Task: estimate the GGA-PBE result for Cs2PdBi2 [P4/mmm].
Answer: volume 47.5 Å³/atom

Q: What does HSE give for tetragonal TaLi2CsS4 [I-42m]?
A: The calculated band gap is 3.43 eV.

Task: estimate the r²SCAN+rVV10 result for orthorhombic TlOCl [Pmmn].
Answer: calculated band gap 1.08 eV

Q: What does r²SCAN+rVV10 give for orthorhombic CsOH·6H2O [Pmm2]?
A: The volume is 8.3 Å³/atom.